## Hf on Mo's site in free-standing monolayer 2H-MoS2
DFT-HSE06 results
remark: not checked against measurements
neutral defect formation energy referenced to hcp Hf and bcc Mo: -0.07 eV

## Fe interstitial inside the layer of free-standing monolayer 2H-WSe2
DFT-HSE06 results
remark: the same atoms are lower as another defect; a hybrid suits the metal reservoir poorly; not checked against measurements
defect formation energy in the neutral charge state, with the Fe chemical potential set by bcc Fe: 3.94 eV

## W-site Cr in free-standing 2H-WS2 single layer
r2SCAN+rVV10 results
remark: a lower bound, as the guest's own compounds aren't counted; not checked against measurements
formation energy of the neutral defect, W-rich, relative to body-centred cubic Cr: 0.88 eV
formation energy of the neutral defect, S-rich, relative to body-centred cubic Cr: -1.67 eV

## Mo-site Ge in free-standing 2H-MoSe2 single layer
r2SCAN+rVV10 results
remark: not checked against measurements
formation energy when neutral (from diamond-structure Ge and bcc Mo): 4.50 eV

## Pb on B's site in free-standing monolayer h-BN
rev-vdW-DF2 results
remark: depends on the cell's size; not checked against measurements
formation energy when neutral (from fcc Pb and α-B): 6.66 eV

## substrate-free 1L 2H-MoTe2 with one Ni adatom
DFT-HSE06 results
remark: the same atoms are lower as another defect; a hybrid suits the metal reservoir poorly; not checked against measurements
neutral-state formation energy with face-centred cubic nickel as the reference phase: 1.69 eV

## hydrogen atom replacing sulfur in a free-standing 1T-PtS2 monolayer
rev-vdW-DF2 results
remark: not checked against measurements
ΔHf of the neutral defect from H2 gas and α-S: 1.92 eV

## CO on P's site in free-standing monolayer phosphorene
rev-vdW-DF2 results
remark: not checked against measurements
formation energy when neutral (from graphite, O2 gas and black P): -0.56 eV
formation energy when neutral (with P from the monolayer itself and the rest from the elements): -0.46 eV

## iridium atom replacing platinum in a free-standing 1T-PtSe2 monolayer
rev-vdW-DF2 results
remark: a lower bound, as the guest's own compounds aren't counted; not checked against measurements
energy of formation when neutral, platinum-rich, taking iridium from its fcc crystal: 0.89 eV
energy of formation when neutral, selenium-rich, taking iridium from its fcc crystal: 0.02 eV

## Pt adatom defect in free-standing monolayer InSe
rev-vdW-DF2 results
remark: not checked against measurements
neutral-state formation energy with face-centred cubic platinum as the reference phase: 1.62 eV

## substitutional Sn on the Ge site in a freestanding puckered GeS monolayer
rev-vdW-DF2 results
remark: a lower bound, as the guest's own compounds aren't counted; not checked against measurements
Ge-rich formation energy for charge state q = 0, with tin supplied from α-Sn: -0.33 eV
S-rich formation energy for charge state q = 0, with tin supplied from α-Sn: -0.79 eV

## arsenic atom replacing sulfur in a free-standing 1T-SnS2 monolayer
rev-vdW-DF2 results
remark: not checked against measurements
neutral defect formation energy (solid arsenic and α-sulfur references): 2.07 eV